{"formula": "Bi3Al2K3", "sg": "Cmcm", "xc": "r2SCAN+rVV10", "effective mass of holes in the c direction [m_0]": 0.25, "hole effective mass along the b axis [m_0]": 0.97, "m*h,a [m_0]": 1.7}
{"formula": "TiPmCsSe4", "sg": "P21/m", "xc": "r2SCAN+rVV10", "hole effective mass along the b axis [m_0]": 0.43, "m* of holes at 2° from the a-axis [m_0]": 2.2, "effective hole mass along a direction tilted 2° from the normal to the a–b plane [m_0]": 7.7}